r2SCAN gives Ir1 Mg2 Si1 [#160] a magnetic moment of 0.00 μB per atom.
r2SCAN gives O6 Rb3 Te1 Y1 [#167] a cell volume per atom of 18.4 A^3/atom.
r2SCAN+U predicts that Fe1 Ni8 O9 [#139] has a ΔEf of -1.25 eV atom⁻¹.
r2SCAN+rVV10 gives Rb3Lu2Sc7Te12 [C2/m] a modulus of rigidity (G) of 26 GPa and an E-modulus of 65 GPa.